First-principles data

monoclinic Pd₃CuAs (P2₁/m) was studied in DFT-r2SCAN, where its As 4p PDOS per atom integrated over occupied states equals 3.4 and its barycentre of the filled part of the As 4p band referenced to the Fermi energy equals -4.91 eV.
monoclinic tripotassium hydrogen diselenate (C2/c) was studied in DFT-r2SCAN, where its m_e* equals 0.62 mₑ.
Within DFT-r2SCAN, tetragonal ScMoGe (P4/nmm) (remark: elastically unstable) is found to have an elastic modulus c11 of 162 GPa, an elastic modulus c12 of 183 GPa, an elastic modulus c13 of 74.5 GPa, an elastic modulus c33 of 263 GPa, an elastic modulus c44 of 76.0 GPa and an elastic modulus c66 of 129 GPa.
orthorhombic Y₁₁Au₄Al₉ (Cmmm) was studied in DFT-r2SCAN, where its calculated E_g^SOC equals 0.00 eV.
Within DFT-HSE06, monoclinic Na₂CeScSe₄ (P2/m) is found to have a calculated band gap of 2.41 eV.
monoclinic Rb₂Ba₂NpO₆ (C2/m) was studied in r2SCAN+U, where its magnetization M equals 0.09 μB/atom.
Within DFT-r2SCAN, tetragonal AgPN₂ (I4̄2d) is found to have an electron DOS effective mass of 0.48 mₑ, an effective conduction band density of states (300 K) of 8.3e+18 cm⁻³, an energy distance from the lowest conduction band to the next of 1.25 eV, a hole effective mass m_h* of 1.6 mₑ, a hole density-of-states effective mass of 3.9 mₑ and an effective density of states in the valence band at room temperature of 1.9e+20 cm⁻³.
Within r2SCAN+rVV10, monoclinic ZrNbTe₃ (C2/m) is found to have a ratio of absorption cross-section to particle volume for a small sphere suspended in water at wavelengths of 400 to 700 nm of 8.4 μm²/μm³ and a ratio of absorption cross-section to particle volume for a small sphere suspended in water at wavelengths of 700 to 1350 nm of 3.2 μm²/μm³.